With r2SCAN, we obtain for Ta$_{2}$NbPSe$_{10}$ (Pmm2) (remark: doubtful: it includes the strain energy of another functional's geometry) an E$_{form}$ of -0.27 eV/atom.
Calculations on CrZrHfN$_{3}$ (P3m1) with PET-OMat-S (machine-learned potential) yield an E$_{form}$ of -1.35 eV/atom.
With PBE, we obtain for In$_{2}$AlSb$_{3}$ (P-3m1) (remark: doubtful: it includes the strain energy of another functional's geometry) an E$_{form}$ of 0.03 eV/atom.
With PET-MAD-S 1.6 (machine-learned potential), we obtain for cesium hexabromoselenate (Cs$_{2}$SeBr$_{6}$) (Fm-3m) an E$_{form}$ of -1.23 eV/atom.
Calculations on TaSe$_{4}$ (P4/mcc) with PET-OMat-S (machine-learned potential) yield an E$_{form}$ of -0.52 eV/atom.
With PW91, we obtain for Al3SbAs2 (I-4m2) an E$_{form}$ of -0.40 eV/atom.
With PBEsol, we obtain for Fe$_{6}$AuSn$_{4}$ (R-3m) an E$_{form}$ of 0.11 eV/atom.
With r2SCAN+rVV10, we obtain for vacancy-ordered double perovskite cesium hexachlorotungstate(IV) (Fm-3m) (remark: doubtful: it includes the strain energy of another functional's geometry) an E$_{form}$ of -1.66 eV/atom. When it is measured, the formation enthalpy is -1446 kJ/mol (298 K, combustion calorimetry).